* ordered W0.25Mo0.75S0.5Se1.5 (Pm), neutral missing selenium atom (v(Se)) (site 1 of 6), 24-atom simulation cell: rVV10 theoretical widest gap near the Fermi level 0.314 eV, theoretical gap between filled and empty levels 0.314 eV
* In2SnS (I-42d), (110) surface, 4.4 Å film: r2SCAN+D3(BJ)-ATM theoretical band gap 1.37 eV
* Y3Sc2 intermetallic, (001) film, approximately 8 Å in thickness, {11-21}-oriented with respect to the parent hexagonal axes: r2SCAN-L work function 3.14 eV
* TiCrIr6 intermetallic (P4/mmm), neutral missing chromium atom (v(Cr)), 32-atom simulation cell: r2SCAN+rVV10 density of states within about 0.4 eV of the Fermi level 0.836 states/eV per atom, spin polarisation near the Fermi level 14.57 %, net spin moment of the cell 2.667 μB, largest spin moment on one atom 2.022 μB